First-principles data

Calculations on one Ne atom on free-standing monolayer 1H-MoS2 with a vacancy of one Mo and all its six S neighbours (at the transition state for passing through) with r2SCAN+rVV10 (remark: within the noise) yield a real wavenumber along the path with the sheet held still of 58 cm-1.